When B_{i} in monoclinic hafnium(IV) oxide in P2_1/c (net spin 1 μB at charge +2 and 0 μB at charge +1, in a metastable form at charge +1) is calculated with DD-r2SCAN (remark: one charge is never the lowest (negative U); the host also self-traps holes; such values missed their lab check), the classical (Franck-Condon) emission energy for radiative hole capture at charge +1 is 2.63 eV and the vertical optical ionization energy, hole to the valence band, initial charge state +2 is 5.71 eV.